compound	symmetry	functional	density of states within about 0.4 eV of the Fermi level [states/eV per atom]
SrNiAl2	R3m	DFT (PBEsol)	0.584
AuBi	P63/mmc	DFT (PBEsol)	0.394